First-principles data

PET-MAD-S 1.6 (machine-learned potential) predicts that TlAgSnFCl5 (Imm2) has a heat of formation of -1.2 eV atom⁻¹.
HLE17 predicts that a neutral vacant Pd site (site 3 of 4) in intermetallic Pd₇Cu₄In (P-1, no. 2) (24-atom cell) has a density of electronic states g(E) within roughly 0.4 eV on either side of the Fermi level of 0.285 states/eV per atom.